* a parallel bilayer of MoSe2 in AbA BcB stacking, sites lettered from the bottom, anions in capitals, doped by two symmetric gates, carriers at 300 K, atoms held fixed, steps are vacuum above minus below, each extrapolated to the plane midway between the outermost atoms: LDA (remark: the same calculation in r2SCAN+rVV10 missed its lab check) out-of-plane potential step at electron sheet concentration ns = 3×10¹³ cm⁻² -40.2 mV
* a 3-layer stack of H-MoTe2 in AbA BcB CaC stacking, sites lettered from the bottom, anions in capitals, doped by two symmetric gates, carriers at 300 K, atoms held fixed, steps are vacuum above minus below, each extrapolated to the plane midway between the outermost atoms: rev-vdW-DF2 with spin-orbit coupling (remark: the same calculation in r2SCAN+rVV10 missed its lab check) out-of-plane potential step at electron sheet concentration ns = 3×10¹³ cm⁻² -47.0 mV
* 3-layer WS₂ slab with the stacking sequence AbA BcB CaC, sites lettered from the bottom, anions in capitals, doped by two symmetric gates, carriers at 300 K, atoms held fixed, steps are vacuum above minus below, each extrapolated to the plane midway between the outermost atoms: rev-vdW-DF2 with spin-orbit coupling (remark: the same calculation in r2SCAN+rVV10 missed its lab check) out-of-plane potential step at electron sheet concentration ns = 3×10¹³ cm⁻² -26.0 mV
* 4-layer stack of InSe in AbbA BccB AbbA BccB stacking, sites lettered from the bottom, anions in capitals, doped by two symmetric gates, carriers at 300 K, atoms held fixed, steps are vacuum above minus below, each extrapolated to the plane midway between the outermost atoms: rev-vdW-DF2 (remark: the same calculation in r2SCAN+rVV10 missed its lab check) out-of-plane potential step at electron sheet concentration ns = 3×10¹³ cm⁻² -11.8 mV